{"formula": "a-Y₂Si₂O₇", "case": "one Kr atom, at one cell's bottleneck, in a ring of 4 Y, 3 Si and 7 O atoms, centred 0.24 Å from the nearest atom of the undisturbed glass, closest contact Kr to O 2.57 Å", "xc": "r²SCAN+rVV10", "remark": "a learned potential made the glass; bonds of the glass change; a lower path may be missing", "distance covered in the barrier-crossing hop [Å]": 2.0, "maximum net displacement of a glass atom in the jump over the barrier [Å]": 1.1, "activation energy for that single hop out of the shallower well (coarser computational settings) [eV]": 0.02, "barrier height of that single hop above the lower of its two minima, at coarser numerical settings [eV]": 0.25}
{"formula": "a-SnO₂", "case": "one Kr atom, at one cell's bottleneck, in a ring of 5 Sn and 5 O atoms, centred 1.64 Å from the nearest atom of the undisturbed glass, closest contact Kr to O 2.59 Å", "xc": "r²SCAN+rVV10", "remark": "a learned potential made the glass; bonds of the glass change", "distance covered in the barrier-crossing hop [Å]": 3.7, "maximum net displacement of a glass atom in the jump over the barrier [Å]": 0.8, "activation energy for that single hop out of the shallower well (coarser computational settings) [eV]": 0.18, "barrier height of that single hop above the lower of its two minima, at coarser numerical settings [eV]": 3.15}